Simulation summary

Crystal	Symmetry	Theory	Density [g/cm³]	Energy above competing phases [meV/atom]
CaTiTaVCo2RuSb4	R3m	DFT (PBEsol)	7.97	42